An O atom (bonded to 3 In and 1 Zn; 3.31 Å from the defect) at interstitial H (charge -1; as H on metal; nearest metals Zn at 1.6 Å, In at 1.9 Å, In at 2.8 Å, Ga at 3.1 Å and In at 3.4 Å) in amorphous InGaZnO_x (In/Ga/Zn molar ratio 3/2/1) was studied in DFT-r2SCAN (remark: not checked against measurements; a learned potential made the glass; usually not the lowest form at this charge; includes a lasting rearrangement of the glass; without the cell's charged background, about 0.2 eV higher per unit of positive charge; with the core hole its sign may differ), where its O 1s binding energy shift in the initial-state approximation, relative to the O mean in the pristine film equals -0.23 eV and its initial-state O 1s core-level binding energy shift relative to the same atom in the defect-free structure equals 0.02 eV.
An O atom (bonded to 2 In and 2 Zn; 2.95 Å from the defect) at an O vacancy (charge +2; the missing O was bonded to 3 In and 1 Zn; nearest metals In at 2.2 Å, In at 2.4 Å, Zn at 2.7 Å, In at 2.7 Å and Zn at 2.9 Å) in amorphous InGaZnO_x (In/Ga/Zn molar ratio 3/1/1) was studied in DFT-r2SCAN (remark: not checked against measurements; a learned potential made the glass; without the cell's charged background, about 0.2 eV higher per unit of positive charge; with the core hole its sign may differ), where its O 1s binding energy shift in the initial-state approximation, relative to the O mean in the pristine film equals 0.06 eV and its initial-state O 1s core-level binding energy shift relative to the same atom in the defect-free structure equals 0.14 eV.
An O atom (bonded to 1 Ga and 2 Zn; 3.50 Å from the defect) at an O vacancy (charge +2; the missing O was bonded to 1 Ga and 3 Zn; nearest metals Ga at 2.1 Å, Zn at 2.2 Å, Zn at 2.3 Å, Zn at 2.4 Å and Zn at 3.7 Å) in gallium zinc oxide (amorphous, 1 Ga per 1 Zn) was studied in DFT-r2SCAN (remark: not checked against measurements; a learned potential made the glass; without the cell's charged background, about 0.2 eV higher per unit of positive charge; with the core hole its sign may differ), where its O 1s binding energy shift in the initial-state approximation, relative to the O mean in the pristine film equals -0.24 eV and its initial-state O 1s core-level binding energy shift relative to the same atom in the defect-free structure equals 0.25 eV.
Within DFT-r2SCAN, an O atom (bonded to 1 In and 3 Zn; 3.15 Å from the defect) at an O vacancy (charge 0; the missing O was bonded to 4 Zn; nearest metals Zn at 1.6 Å, Zn at 1.7 Å, Zn at 1.8 Å, Zn at 2.4 Å and Zn at 3.4 Å) in amorphous In-Zn oxide (In:Zn = 1:2) (remark: not checked against measurements; a learned potential made the glass; with the core hole its sign may differ) is found to have an O 1s binding energy shift in the initial-state approximation, relative to the O mean in the pristine film of -0.13 eV and an initial-state O 1s core-level binding energy shift relative to the same atom in the defect-free structure of -0.07 eV.
An O atom (bonded to 1 Ga and 3 Zn; 3.79 Å from the defect) at an O vacancy with one H 3.9 Å away (charge -1; as H on metal; the missing O was bonded to 2 Ga and 2 Zn; the metals nearest to the vacant site are Ga at 1.4 Å, Ga at 1.7 Å, Ga at 2.1 Å, Ga at 3.0 Å and Ga at 3.6 Å) in gallium zinc oxide (amorphous, 5 Ga per 1 Zn) was studied in DFT-r2SCAN (remark: not checked against measurements; a learned potential made the glass; metals trap two of the electrons; without the cell's charged background, about 0.2 eV higher per unit of positive charge; with the core hole its sign may differ), where its O 1s binding energy shift in the initial-state approximation, relative to the O mean in the pristine film equals -0.74 eV and its initial-state O 1s core-level binding energy shift relative to the same atom in the defect-free structure equals -0.28 eV.
Within DFT-r2SCAN, an O atom (bonded to 3 In and 1 Zn; 2.74 Å from the defect) at an O vacancy (charge +2; the missing O was bonded to 1 In and 3 Zn; nearest metals Zn at 1.9 Å, Zn at 2.4 Å, Zn at 2.4 Å, In at 2.6 Å and Zn at 3.1 Å) in amorphous InGaZnO_x (In/Ga/Zn molar ratio 2/1/2) (remark: not checked against measurements; a learned potential made the glass; without the cell's charged background, about 0.2 eV higher per unit of positive charge; with the core hole its sign may differ) is found to have an O 1s binding energy shift in the initial-state approximation, relative to the O mean in the pristine film of 1.00 eV and an initial-state O 1s core-level binding energy shift relative to the same atom in the defect-free structure of 0.53 eV.
An O atom (bonded to 3 In and 1 Ga; 3.12 Å from the defect) at interstitial H (charge -1; as H on metal; nearest metals Ga at 1.7 Å, In at 1.9 Å, Ga at 3.0 Å, Ga at 3.3 Å and In at 3.3 Å) in indium gallium oxide (amorphous, 1 In per 2 Ga) was studied in DFT-r2SCAN (remark: not checked against measurements; a learned potential made the glass; usually not the lowest form at this charge; without the cell's charged background, about 0.2 eV higher per unit of positive charge; with the core hole its sign may differ), where its O 1s binding energy shift in the initial-state approximation, relative to the O mean in the pristine film equals -0.03 eV and its initial-state O 1s core-level binding energy shift relative to the same atom in the defect-free structure equals -0.05 eV.
Within DFT-r2SCAN, an O atom (bonded to 3 In and 1 Ga; 3.71 Å from the defect) at an O vacancy holding one H (charge +1; as H on metal; the missing O was bonded to 1 In, 2 Ga and 1 Zn; nearest metals Ga at 1.8 Å, In at 2.3 Å, Ga at 2.8 Å, Zn at 2.9 Å and Zn at 3.2 Å) in amorphous In-Ga-Zn oxide (In:Ga:Zn = 1:4:1) (remark: not checked against measurements; a learned potential made the glass; without the cell's charged background, about 0.2 eV higher per unit of positive charge; with the core hole its sign may differ) is found to have an O 1s binding energy shift in the initial-state approximation, relative to the O mean in the pristine film of -0.22 eV and an initial-state O 1s core-level binding energy shift relative to the same atom in the defect-free structure of -0.19 eV.
An O atom (of a hydroxyl; neighbours Ga at 1.96 Å (which has 3 O), Zn at 2.01 Å (5 O), Zn at 2.20 Å (4 O); H at 1.000 Å; 1.0 Å from the defect) at an O vacancy holding two H (charge +2; as one H on metal and a hydroxyl; the missing O was bonded to 2 Ga and 2 Zn; nearest metals Zn at 1.5 Å, Ga at 1.9 Å, Zn at 2.2 Å, Ga at 2.3 Å and Ga at 3.3 Å) in amorphous InGaZnO_x (In/Ga/Zn molar ratio 1/3/2) was studied in DFT-r2SCAN (remark: not checked against measurements; a learned potential made the glass; without the cell's charged background, about 0.2 eV higher per unit of positive charge; with the core hole its sign may differ), where its O 1s binding energy shift in the initial-state approximation, relative to the O mean in the pristine film equals 1.20 eV and its initial-state O 1s core-level binding energy shift relative to the same atom in the defect-free structure equals 0.90 eV.
An O atom (bonded to 3 Ga; 3.45 Å from the defect) at interstitial H (charge -1; as H on metal; nearest metals Ga at 1.5 Å, Ga at 2.7 Å, Ga at 2.8 Å, Ga at 2.9 Å and Ga at 3.1 Å) in indium gallium oxide (amorphous, 1 In per 5 Ga) was studied in DFT-r2SCAN (remark: not checked against measurements; a learned potential made the glass; usually not the lowest form at this charge; without the cell's charged background, about 0.2 eV higher per unit of positive charge; with the core hole its sign may differ), where its O 1s binding energy shift in the initial-state approximation, relative to the O mean in the pristine film equals 0.48 eV and its initial-state O 1s core-level binding energy shift relative to the same atom in the defect-free structure equals -0.04 eV.
An O atom (bonded to 1 In, 1 Ga and 1 Zn; 3.49 Å from the defect) at an O vacancy (charge +2; the missing O was bonded to 1 In, 2 Ga and 1 Zn; nearest metals Zn at 2.2 Å, Ga at 2.3 Å, Ga at 2.4 Å, In at 2.5 Å and Zn at 3.4 Å) in amorphous In-Ga-Zn oxide (In:Ga:Zn = 3:1:2) was studied in DFT-r2SCAN (remark: not checked against measurements; a learned potential made the glass; without the cell's charged background, about 0.2 eV higher per unit of positive charge; with the core hole its sign may differ), where its O 1s binding energy shift in the initial-state approximation, relative to the O mean in the pristine film equals -0.08 eV and its initial-state O 1s core-level binding energy shift relative to the same atom in the defect-free structure equals 0.03 eV.
Within DFT-r2SCAN, an O atom (bonded to 3 In and 1 Zn; 3.01 Å from the defect) at an O vacancy (charge +2; the missing O was bonded to 2 In and 2 Zn; nearest metals Zn at 2.3 Å, Zn at 2.4 Å, In at 2.5 Å, In at 2.6 Å and Zn at 2.9 Å) in indium zinc oxide (amorphous, 1 In per 3 Zn) (remark: not checked against measurements; a learned potential made the glass; without the cell's charged background, about 0.2 eV higher per unit of positive charge; with the core hole its sign may differ) is found to have an O 1s binding energy shift in the initial-state approximation, relative to the O mean in the pristine film of 0.26 eV and an initial-state O 1s core-level binding energy shift relative to the same atom in the defect-free structure of -0.02 eV.
Within DFT-r2SCAN, an O atom (bonded to 2 In and 1 Ga; 3.89 Å from the defect) at an O vacancy (charge 0; the missing O was bonded to 1 In and 2 Ga; nearest metals Ga at 1.7 Å, Ga at 2.0 Å, In at 2.4 Å, In at 2.9 Å and Ga at 3.7 Å) in amorphous In-Ga oxide (In:Ga = 2:1) (remark: not checked against measurements; a learned potential made the glass; it may ionize in a larger cell; with the core hole its sign may differ) is found to have an O 1s binding energy shift in the initial-state approximation, relative to the O mean in the pristine film of -0.20 eV and an initial-state O 1s core-level binding energy shift relative to the same atom in the defect-free structure of 0.01 eV.
Within DFT-r2SCAN, an O atom (bonded to 2 Ga and 1 Zn; 2.82 Å from the defect) at an O vacancy holding one H (charge +1; as H on metal; the missing O was bonded to 1 In, 1 Ga and 1 Zn; nearest metals Ga at 1.8 Å, Zn at 2.3 Å, In at 2.6 Å, Ga at 3.2 Å and Zn at 3.3 Å) in amorphous InGaZnO_x (In/Ga/Zn molar ratio 1/2/1) (remark: not checked against measurements; a learned potential made the glass; without the cell's charged background, about 0.2 eV higher per unit of positive charge; with the core hole its sign may differ) is found to have an O 1s binding energy shift in the initial-state approximation, relative to the O mean in the pristine film of -0.19 eV and an initial-state O 1s core-level binding energy shift relative to the same atom in the defect-free structure of -0.08 eV.
An O atom (bonded to 1 In and 2 Ga; 3.40 Å from the defect) at an O vacancy (charge +2; the missing O was bonded to 2 Ga and 1 Zn; nearest metals Ga at 2.0 Å, Zn at 2.1 Å, Zn at 2.7 Å, Ga at 3.2 Å and Ga at 3.2 Å) in amorphous InGaZnO_x (In/Ga/Zn molar ratio 2/3/1) was studied in DFT-r2SCAN (remark: not checked against measurements; a learned potential made the glass; includes a lasting rearrangement of the glass; without the cell's charged background, about 0.2 eV higher per unit of positive charge; with the core hole its sign may differ), where its O 1s binding energy shift in the initial-state approximation, relative to the O mean in the pristine film equals 0.35 eV and its initial-state O 1s core-level binding energy shift relative to the same atom in the defect-free structure equals -0.04 eV.
An O atom (bonded to 3 In; 2.80 Å from the defect) at interstitial H (charge -1; as a hydroxyl; nearest metals In at 2.6 Å, In at 2.7 Å, In at 2.7 Å, In at 2.9 Å and In at 3.5 Å) in amorphous In2O3 (a-In2O3) was studied in DFT-r2SCAN (remark: not checked against measurements; a learned potential made the glass; it may ionize in a larger cell; metals trap two of the electrons, and in HSE06 such forms are almost never as stable as charge +1; includes a lasting rearrangement of the glass; without the cell's charged background, about 0.2 eV higher per unit of positive charge; with the core hole its sign may differ), where its O 1s binding energy shift in the initial-state approximation, relative to the O mean in the pristine film equals -0.36 eV and its initial-state O 1s core-level binding energy shift relative to the same atom in the defect-free structure equals -0.59 eV.